Simulation summary

With hybrid DFT (HSE06), we obtain for a two-dimensional structure of NbBiSn$_{2}$O$_{6}$ (+1.6% in-plane biaxial strain) an electron affinity (EA) of 2.4 eV.
With DFT (LDA), we obtain for a two-dimensional structure of SnO (tin monoxide) an electron affinity (EA) of 2.7 eV.
Calculations on a two-dimensional structure of TiZr$_{2}$S$_{3}$Se$_{3}$ with LAK yield an electron affinity (EA) of 5.3 eV.
Calculations on a two-dimensional structure of ordered Sb$_{2}$Se$_{1.5}$Te$_{1.5}$ (-1.5% in-plane biaxial strain) with DFT (PBE) yield an electron affinity (EA) of 4.6 eV.
Calculations on a sheet of HfZrN2I2 with DFT (PBEsol) (remark: doubtful) yield an electron affinity (EA) of 4.2 eV.
With DFT (PBEsol), we obtain for a two-dimensional structure of BiSb$_{3}$Se$_{6}$ an electron affinity (EA) of 5.0 eV.
Calculations on a two-dimensional structure of CaHI (calcium hydride iodide) (constrained to the CaHBr lattice) with DFT (PBE) yield an electron affinity (EA) of 3.0 eV.
With HSE03, we obtain for a two-dimensional structure of ScBi$_{2}$SbTe$_{6}$ (remark: doubtful) an electron affinity (EA) of 4.0 eV.
Calculations on a two-dimensional structure of ordered Sn$_{0.5}$Ge$_{0.5}$Se with DFT (PBEsol) (remark: doubtful) yield an electron affinity (EA) of 3.7 eV.
With DFT (LDA), we obtain for a two-dimensional structure of ordered W$_{0.5}$Mo$_{0.5}$O$_{3}$ (remark: doubtful) an electron affinity (EA) of 7.6 eV.
Calculations on a two-dimensional structure of GeMoTe$_{3}$ with DFT (PBEsol) yield an electron affinity (EA) of 4.6 eV.
With DFT (PBEsol), we obtain for a two-dimensional structure of ordered GaTe$_{0.5}$Se$_{0.5}$ (+1% in-plane biaxial strain) (remark: doubtful) an electron affinity (EA) of 4.3 eV.
Calculations on a two-dimensional structure of GeBiSbSe$_{4}$ with WC yield an electron affinity (EA) of 4.8 eV.
With LAK, we obtain for a two-dimensional structure of SnGePCl (+0.75% in-plane biaxial strain) an electron affinity (EA) of 4.2 eV.
Calculations on a two-dimensional structure of WSSe (-2.4% in-plane biaxial strain) with HSE06@PBE (remark: doubtful) yield an electron affinity (EA) of 3.7 eV.
With MS2, we obtain for a two-dimensional structure of InSe (indium monoselenide) (-1.5% in-plane biaxial strain) an electron affinity (EA) of 4.0 eV.
With revPBE, we obtain for a two-dimensional structure of WTe$_{2}$ (tungsten ditelluride) an electron affinity (EA) of 3.6 eV.
Calculations on a two-dimensional structure of TiS$_{2}$ (titanium disulfide) (constrained to the TiSe$_{2}$ lattice) with hybrid DFT (HSE06) yield an electron affinity (EA) of 5.4 eV.
With HSE06@PBE, we obtain for a sheet of WMoSe3Te (remark: doubtful) an electron affinity (EA) of 3.6 eV.
With HSE06@PBE, we obtain for a two-dimensional structure of SnS$_{2}$ (tin disulfide) an electron affinity (EA) of 5.0 eV.
With DFT (PBE), we obtain for a sheet of Bi2In2SeTe5 (remark: doubtful) an electron affinity (EA) of 4.5 eV.
With DFT (r2SCAN), we obtain for a two-dimensional structure of SnSSe (remark: doubtful) an electron affinity (EA) of 5.4 eV.
With DFT (PBE), we obtain for a two-dimensional structure of WS$_{2}$ (tungsten disulfide) (+1.5% in-plane biaxial strain) an electron affinity (EA) of 4.2 eV.
Calculations on a two-dimensional structure of Bi$_{2}$Se$_{3}$ (bismuth selenide) with rev-vdW-DF2 yield an electron affinity (EA) of 5.3 eV.